When a vanadium-for-Y substitution in bixbyite Y<sub>2</sub>O<sub>3</sub> (Y site surrounded by 6 O atoms averaging 2.28 Å away, m<sub>tot</sub>(q = +1) = 1 μB, m<sub>tot</sub>(q = 0) = 2 μB) is calculated with HSE06 + one-dimensional multiphonon theory (remark: a real capture probably passes through an excited state; the host also self-traps holes; from an extrapolated curve; such values missed their lab check badly, and real capture can be far faster), the direct multiphonon capture cross-section at 300 K (hole capture at charge 0) is 1.1e-18 cm², the direct multiphonon capture cross-section at 150 K (hole capture at charge 0) is 4.1e-19 cm², the direct multiphonon capture cross-section at 450 K (hole capture at charge 0) is 4e-18 cm², the direct multiphonon capture coefficient at 300 K (hole capture at charge 0) is 7.3e-12 cm³/s and the activation energy of the capture cross-section near 300 K (hole capture at charge 0) is 0.07 eV.
When 2H-WSe2 (P63/mmc) with V on 12.5% of the W sites (2.0×10²¹ cm⁻³) (bulk layered crystal, periodic array of neutral dopants, at the undoped r2SCAN+rVV10 lattice, no spin-orbit coupling) is calculated with r2SCAN on r2SCAN+rVV10 geometries (remark: the same calculation in HSE06 missed its lab check; the mass is rough, as the band is strongly mixed; the sampled k-points may miss some valleys), the optical effective mass of the holes is 1.05 m_e and the unscreened plasma energy is 1.63 eV.
When the reaction Cu(P(CH3)3)(acac)* → Cu(acac)* + P(CH3)3* on Al-terminated θ-CuAl2(001) precovered with 5.5 CH3 per nm² (1.83 nm² cell, acac: acetylacetonate) is calculated with harmonic transition-state theory on optB88-vdW//rev-vdW-DF2 (remark: the same calculation in rev-vdW-DF2 missed its lab check on clean surfaces' barriers; the surface itself rearranges; the layer rearranges into a higher form than its reference, and a lower one may exist; it may split as it lands; the saddle has no imaginary mode on a rigid slab; may be too fast, as any rise to the separated fragments isn't counted; further bonds break past the saddle), the log10 of the forward rate constant in s⁻¹ (200 °C) is -5.6, the log10 of the forward rate constant in s⁻¹ (300 °C) is -2.6 and the log10 of the forward rate constant in s⁻¹ (400 °C) is -0.5.
We ran HSE on a N-for-O substitution neighboring a N-for-O substitution in monoclinic HfO<sub>2</sub> (first O site 3-coordinate by Hf, mean 2.08 Å, second O site 3-coordinate by Hf, mean 2.08 Å, spin-only moments 1 μB (charge +3) and 2 μB (charge +2), charge +2 in a higher-lying local minimum) (remark: it has rearranged away from the named sites; the host also self-traps holes; such values missed their lab check) and found that its emission width at 0 K (hole capture at charge +2) is 0.59 eV.
We ran ωB97M-V/SMD//B3LYP-D4 on Si–Si bond cleavage in the silicon cluster model Si(OH)<sub>3</sub>-Si(OH)<sub>3</sub> by HF in water (explicit solvation by 3 further H2O, 1 mol dm⁻³ etchant, by an associative mechanism) (remark: this method missed its lab check) and found that its Gibbs energy barrier at 25 °C (largest rise from the reactants or any minimum reached first) is 79.5 kJ/mol, its log10 of the Eyring rate per bond in s⁻¹ (25 °C, 1 mol/L of etchant) is -1.1 and its log10 of the second-order Eyring rate constant per bond in L mol⁻¹ s⁻¹ (25 °C, dilute limit) is -1.1.
When Ti on Si's site near the interface of SiO2 on the polar faces of 4H-SiC (1.3 Å into the amorphous SiO2 from interface 2, the C face, (000-1), of 4H-SiC against SiO2, at a site bonded to 1 C + 3 O) is calculated with HSE (remark: one site in one model; one charge is only metastable; this method missed its lab check), the transition level above valence band of 4H-SiC (0/-1) is 3.50 eV, the transition level below conduction band of 4H-SiC (0/-1) is -0.37 eV, the transition level above valence band of amorphous SiO2 (0/-1) is 5.80 eV and the transition level below conduction band of amorphous SiO2 (0/-1) is 1.67 eV.
When Bi migration by the vacancy mechanism in MoP (P-6m2) (on P's site, paired with a vacancy of P) is calculated with PBEsol on r2SCAN geometries (remark: not checked against measurements), the solute-vacancy binding energy (positive if they attract) is 0.17 eV.
When CH<sub>3</sub>CH<sub>2</sub>O* dissociation to CH<sub>3</sub>CHO* + H* at the (111) surface of nickel is calculated with RPBE//rev-vdW-DF2 (remark: not checked against measurements), the reaction energy (each species adsorbed separately) is 0.42 eV.
When a Zr atom (bonded to 6 O at 2.04 to 2.32 Å; 2.3 Å from the defect's centre; 3.0 Å into the amorphous Hf0.5Zr0.5O2 from the SiO2/Hf0.5Zr0.5O2 interface nearest the channel's lower face) at an O vacancy (charge 0; 2.8 Å into the amorphous Hf0.5Zr0.5O2 from the SiO2/Hf0.5Zr0.5O2 interface nearest the channel's lower face) in a stack of Hf<sub>0.5</sub>Zr<sub>0.5</sub>O<sub>2</sub>-on-SiO<sub>2</sub> dielectric stack on the (001) surface of silicon is calculated with PBEsol ΔSCF on HSE06 geometries (remark: atoms' shifts narrowly missed their lab check; one small model of the interface; a final state kept from drawing electrons into an empty level), the core-level Zr 3d binding-energy shift (relative to the mean line inside the amorphous Hf0.5Zr0.5O2 without the defect) is -0.59 eV, the initial-state part of the Zr 3d shift (relative to the mean line inside the amorphous Hf0.5Zr0.5O2 without the defect) is -0.08 eV and the final-state (screening) part of the Zr 3d shift (relative to the mean line inside the amorphous Hf0.5Zr0.5O2 without the defect) is -0.51 eV.
When a Ga atom (bonded to 4 O; 2.97 Å from the defect) at interstitial H (charge +1; as a hydroxyl; nearest metals Ga at 2.4 Å, In at 2.5 Å, Ga at 2.5 Å, Ga at 2.8 Å and Ga at 3.0 Å) in amorphous In-Ga-Zn oxide (In:Ga:Zn = 2:3:1) is calculated with r²SCAN (remark: such values missed their lab check; a learned potential made the glass; includes a lasting rearrangement of the glass; the sign means little, as η is near 1), the quadrupole coupling C_Q of ⁷¹Ga is 7.2 MHz and the field-gradient asymmetry η is 0.90.
When gaseous Ta(NtBu)(NH2) (name: amido(tert-butylimido)tantalum) is calculated with binary-encounter-Bethe (BEB) theory on G0W0 levels//ωB97X-D3(BJ) (remark: not checked against measurements), the electron-impact ionization rate coefficient (Maxwellian electrons, kT = 2 eV) is 2.2e-15 m³/s, the electron-impact ionization rate coefficient (Maxwellian electrons, kT = 3 eV) is 1.1e-14 m³/s, the electron-impact ionization rate coefficient (Maxwellian electrons, kT = 5 eV) is 4.8e-14 m³/s and the electron-impact ionization rate coefficient (Maxwellian electrons, kT = 10 eV) is 2e-13 m³/s.
We ran ωB97M-V/SMD//B3LYP-D4 on the aqueous cleavage of the Si-O bond of Si(CH3)(OH)2-OSiH3 (a cluster model of a low-k organosilicate) by acetic acid (explicit solvation by 3 further H2O, 1 mol dm⁻³ etchant, by an associative mechanism) (remark: this method missed its lab check; the change with temperature is unreliable) and found that its Gibbs energy barrier at 80 °C (largest rise from the reactants or any minimum reached first) is 92.3 kJ/mol and its log10 of the Eyring rate per bond in s⁻¹ (80 °C, 1 mol/L of etchant) is -0.8.